Simulation summary

Calculations on the (110) surface of Cs2NaScH6 (space group Fm-3m) (6.3 Å film) with WC yield a calculated smallest direct gap of 2.921 eV.